Simulation summary

According to hybrid DFT (HSE06), Sc incorporated on the Al sublattice in YAG (Y3Al5O12) (16a site, CN = 6 (O), d_avg = 1.92 Å) (remark: this charge state isn't settled) has a d_min(Sc–O), q = +2 of 1.96 Å, a Sc dopant offset from the lattice site at q = +2 of 0.29 Å, a d_min(Sc–O), q = 0 of 2.06 Å and a Sc dopant offset from the lattice site at q = 0 of 0.00 Å.